Calculated properties

crystal; space group; theory; remark; hole effective mass (harmonic mean over directions) [m_e]
GeO; #44; rVV10; doubtful; 0.827
Sn2PtS6; C2/m; rev-vdW-DF2; -; 0.536